Calculated properties

## BaNbS3 (Pm-3m)
MS-PBEl results
density of states within about 0.2 eV of the Fermi level: 0.283 states/eV per atom

## GaAlAs2 (P3m1)
rSCAN results
energy of formation: -0.54 eV/atom